Calculated properties

Formula	Space group	Case	Functional	Remark	Result
phosphorus at the [1-10] tilt Σ3 (112) symmetric coincidence-site-lattice grain boundary in BCC W	-	A = 0.74 nm² per solute	DFT-r2SCAN	not checked against measurements	free-surface segregation energy from a substitutional site in bulk W (negative if bound) (solute left where the cleavage finds it) -3.62 eV
ceria (CeO2)	Fm-3m	Sc on Ce's site, net spin 3 μB at charge +2 and 2 μB at charge +1	DD-r²SCAN	the same atoms are lower as another defect	mass-weighted displacement ΔQ between the charge states (+2/+1) 2.92 amu^½ Å; largest displacement of an atom between the charge states (+2/+1) 0.32 Å
the reaction CF3C(O)CHC(CF2)OH* → CF2C(O)CHC(CF3)O* + H* on Al/Cu-terminated η2-CuAl(001) (axes b < c < a)	-	-	RPBE//rev-vdW-DF2	the surface itself rearranges	activation barrier from the adsorbed reactant 0.90 eV
Rh	Fm-3m, No. 225	foreign Ru atom on the (111) crystal face, hcp-site ruthenium adatoms on the 12.3 Å wide terraces of non-reconstructed vicinal (332), spaced 8.0 Å apart parallel to the close-packed B step with triangular microfacets	DFT-PBEsol	-	height above the unrelaxed terrace 1.59 Å; shortest Ru-Rh distance 2.33 Å
bare TiN(111), ending in Ti	-	etch step Cl2(g) → 2 Cl (each on 3 Ti) (Cl2 breaking its Cl-Cl bond), 0.93 nm² cell	RPBE//r²SCAN+rVV10	not checked against measurements; its electronic state is in doubt; r2SCAN+rVV10's magnetism here may be an artefact	reaction energy (from the separated reactants to the product) -6.66 eV
oxidation by aqueous peracetic acid plus HF of the Si-Si back bond of SiH(OH)-Si on an edge of an H-capped Si10 cluster ((100) model)	-	microsolvated by 3 additional waters, 1 M etchant with its components preassociated, oxidation via a stepwise route	r²SCAN-D4/SMD//B3LYP-D4	this method missed its lab check	Gibbs energy of the reactant complex relative to the separated reactants (25 °C) 19.1 kJ/mol; Gibbs energy of the first transition state relative to the separated reactants (Si-O forms and H transfer, 25 °C) 60.4 kJ/mol; Gibbs energy of the intermediate relative to the separated reactants (adduct, 25 °C) 53.8 kJ/mol; Gibbs energy of the second transition state relative to the separated reactants (Si-O forms, Si-Si breaks and O-O breaks, 25 °C) 42.7 kJ/mol; Gibbs energy of the product complex relative to the separated reactants (25 °C) -477.0 kJ/mol
a-InZnO (In:Zn = 1:2)	-	Zn atom (bonded to 4 O at 1.90 to 2.06 Å) (the higher in coupling of 2 such), quenched sample no. 5, free of defects	DFT-r2SCAN	such values missed their lab check; a learned potential made the glass	quadrupole coupling C_Q of ⁶⁷Zn 23.1 MHz; field-gradient asymmetry η 0.47
amorphous phase of In-Ga-Zn-O with 4:1:1 cation stoichiometry	-	In atom (bonded to 6 O; to 5 O without the defect; 2.95 Å from the defect) at interstitial H (charge -1; as a hydroxyl; nearest metals Zn at 2.4 Å, In at 2.6 Å, In at 2.7 Å, In at 3.0 Å and In at 3.3 Å)	DFT-r2SCAN	not checked against measurements; a learned potential made the glass; metals trap two of the electrons, and in HSE06 such forms are almost never as stable as charge +1; includes a lasting rearrangement of the glass; without the cell's charged background, about 0.2 eV higher per unit of positive charge; with the core hole its sign may differ	initial-state In 1s binding-energy shift (relative to its element's mean in the defect-free film) 0.26 eV; initial-state In 1s binding-energy shift (relative to the same atom without the defect) 0.13 eV